First-principles data

1. diffusion of the pair of substitutional Sb and a vacancy on Si sites along the (103)[010] symmetric tilt grain boundary in C11b MoSi2: DFT (r2SCAN) (remark: not checked against measurements) segregation energy from the same defect in bulk MoSi2 (negative if bound) -1.36 eV
2. diffusion of the interstitial N along the coincidence interface of tetragonal MoSi2(110) with N-terminated TiN(111), matched at 4:9 surface cells, rotated by 0.1°, TiN strained by 0.9% and 0.6%: RPBE (remark: the same calculation in r2SCAN missed its lab check; an idealized interface) segregation energy from the same defect in bulk MoSi2 (negative if bound) -2.91 eV
3. diffusion of the pair of substitutional As and a vacancy on Si sites along the coincidence interface of tetragonal MoSi2(110) with Si-terminated 3C-SiC(111), matched at 4:9 surface cells, rotated by 0.1°, SiC strained by -2% and -2.3%: RPBE (remark: the same calculation in r2SCAN missed its lab check; an idealized interface) segregation energy from the same defect in bulk MoSi2 (negative if bound) -0.86 eV
4. diffusion of the pair of substitutional S and a vacancy on Si sites along the coincidence interface of tetragonal MoSi2(110) with β-Si3N4(0001), matched at 3:1 surface cells, rotated by 29.9°, Si3N4 strained by 3.1% and 2.8%: DFT (PBEsol) (remark: the same calculation in r2SCAN missed its lab check; an idealized interface) segregation energy from the same defect in bulk MoSi2 (negative if bound) -1.34 eV